First-principles data

Q: What does PBEsol give for a (0001) slab of corundum vanadium(III) oxide (9.5 Å film)?
A: The workfunction is 3.29 eV.
As measured, V2O3 (R-3c) has a work function of 4.9 eV (photoemission spectroscopy).